DFT results

Crystal & Symmetry & Case & Functional & Result \\
\hline
OsReO6 & - & sheet, +0.8% biaxial strain in its plane & DFT (r2SCAN) & net magnetic moment μ 0.15 Bohr magnetons per atom \\
TiSiGe & Fdd2 & +3% axial strain along [100] at fixed cross-section & DFT (r2SCAN) & density of states within about 0.2 eV of the Fermi energy 0.335 states/eV per atom; tension-positive uniaxial stress 7.482 GPa \\
Ru4Cu & Immm & +2.4% isotropic strain within the (001) plane & SCAN+rVV10 & density of states within about 0.2 eV of the Fermi energy 1.067 states/eV per atom \\
BiAlCl6 & R-3 & - & DFT (LDA) & E_f -1.42 eV per atom \\
MoIrCo6 & P4/mmm & - & OFR2 & volume per atom 11.2 Å³/atom \\
La2S2Te & I4/mmm & - & DFT (PBEsol) & E_f -1.83 eV per atom \\
C10H6As4O4 & Fmmm & +2.4% isotropic strain within the (001) plane & r²SCAN+D3(BJ) & calculated band gap E_g 0.00 eV \\
YMn3Al3GaO12 & R-3 & spins up-up-down & HISS & net magnetic moment μ 0.20 Bohr magnetons per atom \\